With r²SCAN, we obtain for Ni3Rh8 (C2/m, monoclinic) a PDOS(EF) of nickel 3d orbitals per eV per atom of Ni of 1.05 and a PDOS(EF) of rhodium 4d orbitals per eV per atom of Rh of 1.22. Calculations on ScNi5Al4 (P4/mmm) with r²SCAN yield a PDOS(EF) of scandium 3d orbitals per eV per atom of Sc of 0.63, a PDOS(EF) of nickel 3d orbitals per eV per atom of Ni of 0.55 and a PDOS(EF) of aluminum 3p orbitals per eV per atom of Al of 0.26. With r²SCAN, we obtain for Mg3Rh (P6_3/mmc, hexagonal) a PDOS(EF) of rhodium 4d orbitals per eV per atom of Rh of 0.31. With r²SCAN, we obtain for CaLaCuSn (F-43m, cubic) a PDOS(EF) of calcium 3d orbitals per eV per atom of Ca of 0.20, a PDOS(EF) of lanthanum 5d orbitals per eV per atom of La of 0.54, a PDOS(EF) of lanthanum 4f orbitals per eV per atom of La of 0.088, a PDOS(EF) of copper 3d orbitals per eV per atom of Cu of 0.030, a PDOS(EF) of tin 5s orbitals per eV per atom of Sn of 0.017 and a PDOS(EF) of tin 5p orbitals per eV per atom of Sn of 0.13. Calculations on Cr8N (P4_2/mnm, tetragonal) with r²SCAN yield a PDOS(EF) of chromium 3d orbitals per eV per atom of Cr of 0.47 and a PDOS(EF) of nitrogen 2p orbitals per eV per atom of N of 0.066. With r²SCAN+rVV10, we obtain for FeTa2Se5 (Cmcm, orthorhombic) a PDOS(EF) of iron 3d orbitals per eV per atom of Fe of 0.14, a PDOS(EF) of tantalum 5d orbitals per eV per atom of Ta of 0.13 and a PDOS(EF) of selenium 4p orbitals per eV per atom of Se of 0.052. With r²SCAN, we obtain for La2GeSi2 (Cmcm, orthorhombic) a PDOS(EF) of lanthanum 5d orbitals per eV per atom of La of 0.62, a PDOS(EF) of lanthanum 4f orbitals per eV per atom of La of 0.11, a PDOS(EF) of germanium 4s orbitals per eV per atom of Ge of 0.052, a PDOS(EF) of germanium 4p orbitals per eV per atom of Ge of 0.31 and a PDOS(EF) of silicon 3p orbitals per eV per atom of Si of 0.18. Calculations on HoCo6Ge6 (P6/mmm, hexagonal) with r²SCAN yield a PDOS(EF) of holmium 5d orbitals per eV per atom of Ho of 0.16, a PDOS(EF) of cobalt 3d orbitals per eV per atom of Co of 0.36, a PDOS(EF) of germanium 4s orbitals per eV per atom of Ge of 0.009 and a PDOS(EF) of germanium 4p orbitals per eV per atom of Ge of 0.094. With r²SCAN, we obtain for Ba2Mg6AgAl (R-3m, rhombohedral) a PDOS(EF) of barium 5d orbitals per eV per atom of Ba of 0.86, a PDOS(EF) of silver 4d orbitals per eV per atom of Ag of 0.025 and a PDOS(EF) of aluminum 3p orbitals per eV per atom of Al of 0.38. Calculations on Zr2TaAl (Pmmm, orthorhombic) with r²SCAN yield a PDOS(EF) of zirconium 4d orbitals per eV per atom of Zr of 0.69, a PDOS(EF) of tantalum 5d orbitals per eV per atom of Ta of 0.87 and a PDOS(EF) of aluminum 3p orbitals per eV per atom of Al of 0.45. Calculations on Sr2LaPd4Ge4 (Immm) with r²SCAN yield a PDOS(EF) of strontium 4d orbitals per eV per atom of Sr of 0.39, a PDOS(EF) of lanthanum 5d orbitals per eV per atom of La of 0.54, a PDOS(EF) of lanthanum 4f orbitals per eV per atom of La of 0.076, a PDOS(EF) of palladium 4d orbitals per eV per atom of Pd of 0.26, a PDOS(EF) of germanium 4s orbitals per eV per atom of Ge of 0.024 and a PDOS(EF) of germanium 4p orbitals per eV per atom of Ge of 0.55. With r²SCAN, we obtain for Sc6RhAu5 (Cmmm, orthorhombic) a PDOS(EF) of scandium 3d orbitals per eV per atom of Sc of 0.69, a PDOS(EF) of rhodium 4d orbitals per eV per atom of Rh of 0.33 and a PDOS(EF) of gold 5d orbitals per eV per atom of Au of 0.095. Calculations on CaNbPd6 (P4/mmm, tetragonal) with r²SCAN yield a PDOS(EF) of calcium 3d orbitals per eV per atom of Ca of 0.11, a PDOS(EF) of niobium 4d orbitals per eV per atom of Nb of 0.55 and a PDOS(EF) of palladium 4d orbitals per eV per atom of Pd of 0.065. Calculations on Ti5Rh2In4 (Pbam) with r²SCAN yield a PDOS(EF) of titanium 3d orbitals per eV per atom of Ti of 0.72, a PDOS(EF) of rhodium 4d orbitals per eV per atom of Rh of 0.37, a PDOS(EF) of indium 5s orbitals per eV per atom of In of 0.018 and a PDOS(EF) of indium 5p orbitals per eV per atom of In of 0.14. Calculations on AuSc4N3 (P63/mmc) with r²SCAN yield a PDOS(EF) of gold 5d orbitals per eV per atom of Au of 0.068, a PDOS(EF) of scandium 3d orbitals per eV per atom of Sc of 0.44 and a PDOS(EF) of nitrogen 2p orbitals per eV per atom of N of 0.050. With r²SCAN, we obtain for La10Ge3Te3 (P-62m) a PDOS(EF) of lanthanum 5d orbitals per eV per atom of La of 0.87, a PDOS(EF) of lanthanum 4f orbitals per eV per atom of La of 0.082, a PDOS(EF) of germanium 4s orbitals per eV per atom of Ge of 0.006, a PDOS(EF) of germanium 4p orbitals per eV per atom of Ge of 0.14, a PDOS(EF) of tellurium 5s orbitals per eV per atom of Te of 0.007 and a PDOS(EF) of tellurium 5p orbitals per eV per atom of Te of 0.057.